Calculated properties

W substituting for Ru at the coincidence interface of RuAl(110) with Si-terminated 3C-SiC(111), lowest-energy site, one solute atom per 1.64 nm², 13:20 surface unit cell match, twist angle 16.1°, SiC strain 0.8% and -1.3%
functional: r2SCAN
remark: an idealized interface, with no sites tried inside the SiC; the host has moments that may be an artifact
volume of the Voronoi polyhedron around the W solute: 14.8 Å3